1. Ge7Si (space group P-4m2), neutral Ge vacancy (site 3 of 4), 32-atom cell, Si-rich: PBEsol (remark: doubtful) defect formation enthalpy ΔH$_{f}$ 2.3 eV
2. φ-AgIn$_{2}$ (space group I4/mcm), Zr substituting for In, 1 in 16: MS0 DOS near E$_{F}$ (about ±0.4 eV) 0.419 states/eV per atom